Ta3PbC2Ge2 (#35) by PBEsol (remark: doubtful: it includes the strain energy of another functional's geometry) → formation energy 0.54 eV/atom
LaBiAl2O6 (P42/mcm) by r2SCAN+D3(BJ) → volume 10.7 Å³/atom
Zr3TaN4 (#166) by PBE → volume 11.8 Å³/atom
HfSi2C3 (P63mc) by PBEsol (remark: without LO-TO splitting) → highest zone-center phonon 869 cm-1
SnTi2PbO6 (#99), (110) plane strained biaxially by -1.5% by PBEsol → calculated band gap 0.78 eV
CoLi2C2O6 (#43) by PBE+U → magnetic moment 0.00 μB/atom
rhombohedral WS2 by PBE0@PBE → calculated smallest direct gap 3.165 eV [measured: smallest direct gap = 2.06 eV (3R, 77 K, A exciton transition energy, exciton binding not added)]
CuCr2Se4 (Fd-3m), +1.6% uniaxial strain along [001], other dimensions held by PBEsol → magnetic moment 0.74 μB/atom [measured: unstrained CuCr2Se4 (normal spinel, Fd-3m): saturation moment per atom = 0.706 μB]
PtCuCo (#194), using the CoCuIn cell parameters by PW91 → magnetic moment 0.73 μB/atom
NaPAsI (#99) by r2SCAN+rVV10 (remark: doubtful) → hole mass (harmonic mean over directions) 0.920 m_e
BiLiO3 (#167) by PBE → electron effective mass 0.49 m_e
GeSe, sheet, +1.5% biaxial strain in its plane by PET-OMat-S (machine-learned potential) (remark: doubtful: it relaxed to a cell whose proportions differ from the given one's by over 8%) → energy relative to the unstrained cell 2.793 meV/atom, mean in-plane stress, positive in tension 0.661 N/m